Simulation summary

| Compound | Space group | Functional | Remark | Energy of formation [eV per atom] |
|---|---|---|---|---|
| HfNbMo<sub>3</sub> | R3m, #160 | LAK | - | -0.09 |
| K<sub>6</sub>Au<sub>4</sub>BrCl | I4/mmm, #139 | MACE-MPA-0 (machine-learned potential) | - | -0.82 |
| Ti<sub>3</sub>Ir<sub>2</sub>In<sub>3</sub> | P-62m, #189 | vdW-DF-cx | doubtful: it includes the strain energy of another functional's geometry | -0.54 |
| Hf<sub>3</sub>RuIn<sub>2</sub> | P4/mmm, #123 | DFT (PBEsol) | - | -0.35 |
| L21 ScPt<sub>2</sub>In | - | DFT (r2SCAN) | - | -1.01 |
| Cd<sub>5</sub>HgSSe<sub>5</sub> | R3, #146 | DFT (PBEsol) | - | -0.52 |
| Sc<sub>4</sub>AsN<sub>3</sub> | Pm-3m, #221 | hybrid DFT (HSE06) | doubtful: it includes the strain energy of another functional's geometry | -1.47 |
| LiAgF<sub>2</sub> | P6<sub>3</sub>/mmc, #194 | r²SCAN+D4 | - | -2.16 |
| KVOBr<sub>3</sub>Cl | P1, #1 | r²SCAN+rVV10 | - | -1.73 |
| Mg2Cd3Se3Te2 | R3m | r²SCAN+SOC | doubtful: it includes the strain energy of another functional's geometry | -0.91 |
| Fe<sub>5</sub>Pb | P-3m1, #164 | MS2 | doubtful: it includes the strain energy of another functional's geometry | 0.19 |
| Cd<sub>2</sub>Zn<sub>3</sub>S<sub>4</sub>Se | I-4m2, #119 | hybrid DFT (HSE06) | - | -0.87 |
| Ag<sub>3</sub>PS<sub>4</sub> | I-42m, #121 | SevenNet-0 (machine-learned potential) | - | -0.18 |
| CaZnCl<sub>4</sub> | I4<sub>1</sub>/a, #88 | PET-MAD-S 1.6 (machine-learned potential) | - | -2.06 |
| Ti<sub>2</sub>CuAl | Amm2, #38 | BLYP | doubtful: it includes the strain energy of another functional's geometry | -0.20 |
| Pt<sub>3</sub>Se<sub>4</sub>Te<sub>2</sub> | C2/m, #12 | DFT (LDA) | doubtful: it includes the strain energy of another functional's geometry | -0.37 |
| YNi<sub>4</sub>Sn | Cmmm, #65 | r²SCAN+rVV10 | - | -0.38 |
| InGaBAlSb<sub>4</sub> | Pm, #6 | PET-OMAD-S (machine-learned potential) | - | 0.14 |
| Ba<sub>2</sub>AuO<sub>3</sub> | Immm, #71 | vdW-DF-cx | - | -2.05 |
| Ta<sub>3</sub>Co<sub>3</sub>Rh<sub>2</sub> | Amm2, #38 | DFT (LDA) | doubtful: it includes the strain energy of another functional's geometry | -0.32 |
| Al<sub>3</sub>NP<sub>2</sub> | C222, #21 | r²SCAN+SOC | doubtful: it includes the strain energy of another functional's geometry | -0.81 |
| BaCaSn<sub>2</sub>O<sub>6</sub> | Imm2, #44 | DFT (PBEsol) | - | -2.28 |
| La<sub>2</sub>H<sub>2</sub>Te<sub>2</sub>SeS | Pm, #6 | MS1 | - | -1.15 |
| CsK<sub>2</sub>Au<sub>3</sub>Bi<sub>2</sub> | R-3m, #166 | hybrid DFT (HSE06) | - | -0.43 |